DFT results

compound & symmetry & system & method & electron work function [eV] \\
\hline
ScZr$_{2}$Ga$_{2}$ (100) surface & P4/mbm, tetragonal & - & r2SCAN & 3.67 \\
L12 Cu$_{3}$Au (110) surface & - & - & r2SCAN & 4.60 \\
PrRhGe3 & I4mm & (110) surface & r2SCAN & 4.06 \\
Hf2ZrGe2 & P4/mbm & (111) surface & r2SCAN & 4.16 \\
ThAl2 & Fd-3m & (110) surface & r2SCAN & 3.86 \\
Sc3Zr2Sb3 & P63/mcm & (10-12) surface & r2SCAN+rVV10 & 3.71 \\
TiW$_{2}$Si$_{6}$ (201) surface & C222, orthorhombic & - & r2SCAN & 4.46 \\
Ba$_{3}$LaO$_{4}$ (001) surface & C2/m, monoclinic & - & r2SCAN & 2.56 \\
La$_{3}$Mg$_{4}$Si$_{4}$ (100) surface & Immm, orthorhombic & - & r2SCAN & 3.42 \\
Sm$_{8}$Sb$_{3}$O$_{8}$ (100) surface & C2/m, monoclinic & - & r2SCAN & 3.72 \\
Hf$_{5}$O$_{2}$ (001) surface & C2/c, monoclinic & - & r2SCAN & 3.12 \\
cubic antiperovskite Mn$_{3}$InN (111) surface & - & - & r2SCAN & 4.52 \\
HfAu$_{2}$ (211) surface & I4/mmm, tetragonal & - & r2SCAN & 4.57 \\
Zr$_{3}$Si$_{2}$ (210) surface & P4/mbm, tetragonal & - & r2SCAN & 3.73 \\
CsCl-type ScAl (210) surface & - & - & r2SCAN+rVV10 & 3.69 \\
Fe7C3 & P63mc & (10-10) surface & r2SCAN & 4.07 \\
tetragonal PrPd₄Sb₂ (praseodymium palladium antimonide) & #136 & (211) face & r2SCAN & 4.32 \\
Mn3Sn2Ge & P6/mmm & (10-10) surface & r2SCAN & 4.44 \\
La$_{3}$PbC (211) surface & Pm$\bar{3}$m, cubic & - & r2SCAN & 2.49 \\
Ca$_{5}$Au$_{4}$ (001) surface & P2$_{1}$/c, monoclinic & - & r2SCAN+rVV10 & 2.89 \\
MnNiAl$_{2}$ (101) surface & P4/mmm, tetragonal & - & r2SCAN & 4.28 \\
Fe$_{2}$AlB$_{2}$ MAB phase (101) surface & - & - & r2SCAN & 4.85 \\
SrRh2P2 & I4/mmm & (105) surface & PBEsol & 3.35 \\
Li2Cu3 & P-1 & (100) surface & r2SCAN & 3.10 \\
Ca$_{2}$LaRh (031) surface & Pnma, orthorhombic & - & r2SCAN & 2.68 \\
Hf$_{6}$N (10$\bar{1}$0) surface & P$\bar{3}$1m, trigonal & - & r2SCAN & 3.15 \\
Chevrel-phase YMo$_{6}$S$_{8}$ (11$\bar{2}$0) surface & - & - & r2SCAN & 5.23 \\
Sc$_{5}$GeTe$_{5}$ (001) surface & C2/m, monoclinic & - & r2SCAN+rVV10 & 4.50 \\
Y$_{3}$Al$_{4}$ (112) surface & Immm, orthorhombic & - & r2SCAN & 3.50 \\
B2 OsAl (110) surface & - & - & PBEsol & 4.98 \\
Hg$_{3}$AsF$_{6}$ (10$\bar{1}$0) surface & P$\bar{3}$1m, trigonal & - & r2SCAN+rVV10 & 5.16 \\
Sc$_{3}$Sb$_{2}$Te (110) surface & I4/mmm, tetragonal & - & r2SCAN & 3.67 \\